formula	method	remark	result
isolated Sb adatom on H-terminated 4H-SiC(0001) (one H per topmost Si)	r2SCAN+rVV10	-	distance to the nearest H atom (at the easiest hop's saddle) 1.94 Å; height above the clean surface's outermost atom (at the easiest hop's saddle) 1.79 Å; Bader charge (at the easiest hop's saddle) 0.04 e; magnitude of its Hirshfeld spin moment (at the easiest hop's saddle) 0.94 μB
a single Bi adatom on Si(111), with one H on each top Si atom	r2SCAN+rVV10	it has partly or wholly broken a bond of the surface	distance to the nearest H atom (at its lowest site) 1.80 Å; height above the clean surface's outermost atom (at its lowest site) 1.19 Å; Bader charge (at its lowest site) 0.34 e; magnitude of its Hirshfeld spin moment (at its lowest site) 0.86 μB